crystal & system & method & remark & Bader charge of the reacting O atom at the transition state [e] & Bader charge of the reacting H atom at the transition state [e] & Bader charge of the reacting Ru atom at the transition state [e] & Bader charge of the reacting C atom at the transition state [e] \\
\hline
amorphous SiO$_{2}$ with 4.1 OH/nm² & reaction O-H* + Ru(EtCp)2 → O-Ru(EtCp)* + EtCpH (Ru(EtCp)2 = bis(ethylcyclopentadienyl)ruthenium) at a full inhibitor layer of benzotriazole (bound by benzotriazole + OH* → C6H4N3* + H2O; 2.1 per nm²), 1.45 nm² cell & r2SCAN+rVV10 & an unconfirmed saddle; one patch of a glass that a learned potential made; the slab has a lower form & -1.44 & 0.43 & 0.78 & -0.20 \\